Calculated properties

* underdense amorphous InGaZnO₄ of density 5.53 g/cm³, Zn atom (bonded to 4 O at 1.89 to 2.03 Å), pristine, quenched model 3: r²SCAN (remark: such values missed their lab check; a learned potential made the glass) ⁶⁷Zn quadrupolar coupling constant C_Q -19.8 MHz, asymmetry parameter η of the electric field gradient tensor 0.28
* a-In–Ga–Zn–O with cation ratio In:Ga:Zn = 3:1:2, Zn atom (bonded to 4 O at 1.93 to 2.15 Å), pristine, quenched model 3: r²SCAN (remark: such values missed their lab check; a learned potential made the glass) ⁶⁷Zn quadrupolar coupling constant C_Q -27.5 MHz, asymmetry parameter η of the electric field gradient tensor 0.48
* amorphous In-Zn oxide (In:Zn = 1:1), Zn atom (bonded to 4 O at 1.91 to 2.11 Å), defect-free, quenched sample 1: r²SCAN (remark: such values missed their lab check; a learned potential made the glass) ⁶⁷Zn quadrupolar coupling constant C_Q 29.6 MHz, asymmetry parameter η of the electric field gradient tensor 0.63
* a-In–Ga–Zn–O with cation ratio In:Ga:Zn = 5:1:3, Zn atom (neighbours O at 1.94, 2.02 and 2.03 Å; H at 1.65 Å; nearest metal Zn at 2.87 Å; 1.65 Å from the defect) at interstitial H (charge -1; as H on metal; nearest metals Zn at 1.7 Å, In at 1.8 Å, Zn at 2.6 Å, Zn at 3.1 Å and Ga at 3.2 Å): LAK on r2SCAN geometries (remark: such values missed their lab check; a learned potential made the glass; usually not the lowest form at this charge) ⁶⁷Zn quadrupolar coupling constant C_Q 24.4 MHz, asymmetry parameter η of the electric field gradient tensor 0.19
* a-In–Ga–Zn–O with cation ratio In:Ga:Zn = 1:3:6, Zn atom (bonded to 4 O; 3.71 Å from the defect) at an O vacancy (charge +2; the missing O was bonded to 2 Ga and 2 Zn; nearest metals Zn at 2.4 Å, Ga at 2.4 Å, Zn at 2.5 Å, Ga at 3.0 Å and Zn at 3.1 Å): HSE06 on r2SCAN geometries (remark: such values missed their lab check; a learned potential made the glass) ⁶⁷Zn quadrupolar coupling constant C_Q -12.7 MHz
* a-In–Ga–Zn–O with cation ratio In:Ga:Zn = 1:1:4, Zn atom (neighbours O at 1.93, 1.95 and 2.00 Å; H at 1.76 Å; nearest metal Zn at 3.08 Å; 1.76 Å from the defect) at an O vacancy holding one H (charge +1; as H on metal; the missing O was bonded to 1 In and 3 Zn; nearest metals Zn at 1.9 Å, Zn at 1.9 Å, Zn at 1.9 Å, In at 2.4 Å and Zn at 3.4 Å): HSE06 on r2SCAN geometries (remark: such values missed their lab check; a learned potential made the glass) ⁶⁷Zn quadrupolar coupling constant C_Q 19.7 MHz, asymmetry parameter η of the electric field gradient tensor 0.66
* a-In–Ga–Zn–O with cation ratio In:Ga:Zn = 1:3:2, Zn atom (bonded to 4 O; to 5 O without the defect; 2.59 Å from the defect) at an O vacancy (charge 0; the missing O was bonded to 2 In, 1 Ga and 1 Zn; nearest metals In at 1.4 Å, Ga at 1.6 Å, In at 2.5 Å, Zn at 2.6 Å and Ga at 3.7 Å): HSE06 on r2SCAN geometries (remark: such values missed their lab check; a learned potential made the glass) ⁶⁷Zn quadrupolar coupling constant C_Q 26.1 MHz
* a-In–Ga–Zn–O with cation ratio In:Ga:Zn = 5:1:6, Zn atom (bonded to 4 O at 1.91 to 2.34 Å), pristine, quenched model 2: HSE06 on r2SCAN geometries (remark: such values missed their lab check; a learned potential made the glass) ⁶⁷Zn quadrupolar coupling constant C_Q 31.8 MHz
* amorphous In-Zn oxide (In:Zn = 1:3), Zn atom (bonded to 4 O and 1 H; to 5 O without the defect; 1.82 Å from the defect) at an O vacancy holding one H (charge +1; as H on metal; the missing O was bonded to 2 In and 2 Zn; nearest metals Zn at 1.8 Å, Zn at 2.3 Å, In at 2.5 Å, In at 2.6 Å and Zn at 2.8 Å): HSE06 on r2SCAN geometries (remark: such values missed their lab check; a learned potential made the glass) ⁶⁷Zn quadrupolar coupling constant C_Q 14.1 MHz
* a-In–Ga–Zn–O with cation ratio In:Ga:Zn = 1:1:2, Zn atom (bonded to 4 O at 1.93 to 2.04 Å), pristine, quenched model 6: r2SCAN with semicore states (remark: such values missed their lab check; a learned potential made the glass) ⁶⁷Zn quadrupolar coupling constant C_Q 13.7 MHz
* a-In-Zn-O (cation ratio In:Zn = 1:5), Zn atom (neighbours O at 1.84, 1.87 and 1.92 Å; nearest metal Zn at 2.89 Å; 2.66 Å from the defect) at an O vacancy (charge +2; the missing O was bonded to 3 In and 2 Zn; nearest metals In at 2.5 Å, In at 2.5 Å, Zn at 2.5 Å, In at 2.6 Å and Zn at 2.7 Å): HSE06 on r2SCAN geometries (remark: such values missed their lab check; a learned potential made the glass) ⁶⁷Zn quadrupolar coupling constant C_Q 59.4 MHz, asymmetry parameter η of the electric field gradient tensor 0.36